Within HSE06 on r2SCAN geometries, an O atom (bonded to 1 In and 2 Ga at 1.86 to 2.22 Å) in InGaZnO₄ quenched into the amorphous state at 270 K ps⁻¹ (defect-free, melt-quenched sample 7) (remark: such values missed their lab check; a learned potential made the glass) is found to have a C_Q(¹⁷O) of 5.74 MHz.